Calculations on Cu5Ge in R32 ((0001) in-plane biaxial strain of +0.8%) with DFT (PBEsol) yield a lowest optical phonon at the zone centre (negative if imaginary) of 110.2 cm⁻¹. Calculations on SnSi8C in R3m with DFT (PBEsol) yield a lowest optical phonon at the zone centre (negative if imaginary) of 52.49 cm⁻¹. Calculations on RuSrO3 in I4/mcm (+2% strain along [001], no Poisson relaxation) with r2SCAN meta-GGA yield a lowest optical phonon at the zone centre (negative if imaginary) of -41.64 cm⁻¹. Calculations on ordered MgSe0.5Te0.5 in P4/mmm with DFT (PBEsol) yield a lowest optical phonon at the zone centre (negative if imaginary) of 39.00 cm⁻¹. Calculations on CuBaP in P-6m2 with AM05 yield a lowest optical phonon at the zone centre (negative if imaginary) of 116.1 cm⁻¹. With DFT (PBEsol), we obtain for AlZr4Sc in Cmmm a lowest optical phonon at the zone centre (negative if imaginary) of 94.61 cm⁻¹. With PET-OMat-S (machine-learned potential), we obtain for In4Al2AsSb5 in P3m1 a lowest optical phonon at the zone centre (negative if imaginary) of 23.58 cm⁻¹. With Stillinger-Weber (force field), we obtain for Cd3Zn3Se2Te4 in Cm a lowest optical phonon at the zone centre (negative if imaginary) of 51.12 cm⁻¹.